Task: estimate the r2SCAN result for Ag3F (P21/m).
Answer: bare Drude plasma energy 4.80 eV, minimum unscreened plasma energy over polarizations 3.19 eV, lowest plasmon energy ħω_pl 2.59 eV, interband absorption edge 2.61 eV, width of the transparent region above the plasmon frequency 0.02 eV and quasi-static Q_LSPR (−ε_1/ε_2) at 633 nm 0.54